1. Al(CH<sub>3</sub>)<sub>2</sub>* on Al/Sc-terminated Al<sub>3</sub>Sc(111) precovered with 8.6 Br*/nm², 1.16 nm² cell: optB88-vdW//rev-vdW-DF2 (remark: the same calculation in rev-vdW-DF2 missed its lab check on clean surfaces; the layer rearranges into a higher form than its reference, and a lower one may exist; an adsorbed state may be short-lived; it binds differently on the clean surface) change in adsorption energy from the clean surface (positive if weaker) 0.18 eV
2. HCOOH adsorbed on the Ir(111) surface with 1.9 preadsorbed acetylacetonate ligands per nm², 1.61 nm² cell, acac: acetylacetonate: r²SCAN+rVV10//rev-vdW-DF2 (remark: the same calculation in rev-vdW-DF2 missed its lab check on clean surfaces; the clean surface's cell may differ in width) change in adsorption energy from the clean surface (positive if weaker) 0.00 eV
3. N<sub>2</sub>* on dmbd-precovered Ru(0001) (1.3 dmbd/nm²), 1.59 nm² cell, dmbd: 2,3-dimethylbutadiene: optB88-vdW//rev-vdW-DF2 (remark: the same calculation in rev-vdW-DF2 missed its lab check on clean surfaces; the clean surface's cell may differ in width) change in adsorption energy from the clean surface (positive if weaker) -0.02 eV
4. SiHCl3 adsorbed on Si-terminated PtSi(011) (axes b < a < c) precovered with 17.7 Pt per nm², 1.58 nm² cell: r²SCAN+rVV10//rev-vdW-DF2 (remark: the same calculation in rev-vdW-DF2 missed its lab check on clean surfaces; an adsorbed state may be short-lived; it may split as it lands; it binds differently on the clean surface) change in adsorption energy from the clean surface (positive if weaker) -0.41 eV
5. H<sub>2</sub> adsorbed on Al-terminated Al<sub>3</sub>Ta(110) precovered with 15.8 Ta per nm², 1.4 nm² cell: RPBE//rev-vdW-DF2 (remark: the same calculation in rev-vdW-DF2 missed its lab check on clean surfaces; an adsorbed state may be short-lived; it may split as it lands; it binds differently on the clean surface) change in adsorption energy from the clean surface (positive if weaker) -0.22 eV
6. SiHCl2 adsorbed on Si-terminated MnP-type RhSi(011) (axes b < a < c) precovered with 4.4 PF3 per nm², 1.58 nm² cell: r²SCAN+rVV10//rev-vdW-DF2 (remark: the same calculation in rev-vdW-DF2 missed its lab check on clean surfaces; an adsorbed state may be short-lived) change in adsorption energy from the clean surface (positive if weaker) 1.19 eV
7. MoHCp(CO)3 adsorbed on Mo(110) precovered with 11.4 H per nm², 1.75 nm² cell: rev-vdW-DF2 (remark: this method missed its lab check on clean surfaces; it may split as it lands; an adsorbed state may be short-lived) change in adsorption energy from the clean surface (positive if weaker) 0.92 eV
8. Ni(dmap)2 adsorbed on Ni/Si-terminated NiSi(111) precovered with 3.9 I per nm², 1.54 nm² cell, dmap: 1-dimethylamino-2-propoxide: optB88-vdW//rev-vdW-DF2 (remark: the same calculation in rev-vdW-DF2 missed its lab check on clean surfaces; an adsorbed state may be short-lived) change in adsorption energy from the clean surface (positive if weaker) 0.77 eV
9. SiH<sub>2</sub>Cl<sub>2</sub> adsorbed on the Si-terminated (111) face of C54-type TiSi<sub>2</sub> after preadsorption of 5.9 I atoms per nm², 1.36 nm² cell: RPBE//rev-vdW-DF2 (remark: the same calculation in rev-vdW-DF2 missed its lab check on clean surfaces; the surface itself rearranges; the layer rearranges into a lower form than its reference; an adsorbed state may be short-lived; it binds differently on the clean surface) change in adsorption energy from the clean surface (positive if weaker) -0.12 eV
10. SiH3SiHSiH3 adsorbed on Ru/Si-terminated CsCl-type RuSi(110) precovered with 2.1 tmm per nm², 0.97 nm² cell, tmm: trimethylenemethane: r²SCAN+rVV10//rev-vdW-DF2 (remark: the same calculation in rev-vdW-DF2 missed its lab check on clean surfaces; the surface itself rearranges; a bond is so stretched that an adsorbate may be little more than its pieces; the layer rearranges into a higher form than its reference, and a lower one may exist; an adsorbed state may be short-lived) change in adsorption energy from the clean surface (positive if weaker) 0.59 eV
11. AlH3(N(CH3)3) adsorbed on Al/Ni-terminated NiAl(110) precovered with 0.6 iPr-amd per nm², 1.64 nm² cell, iPr-amd: N,N'-diisopropylacetamidinate: RPBE//rev-vdW-DF2 (remark: the same calculation in rev-vdW-DF2 missed its lab check on clean surfaces; the clean surface's cell may differ in width) change in adsorption energy from the clean surface (positive if weaker) 0.10 eV
12. SiH<sub>3</sub>SiH<sub>2</sub> adsorbed on Si-terminated IrSi(011) (b < a < c) precovered with 5.1 F nm⁻², 1.57 nm² cell: RPBE//rev-vdW-DF2 (remark: the same calculation in rev-vdW-DF2 missed its lab check on clean surfaces; a bond is so stretched that an adsorbate may be little more than its pieces; an adsorbate has partly split) change in adsorption energy from the clean surface (positive if weaker) 0.45 eV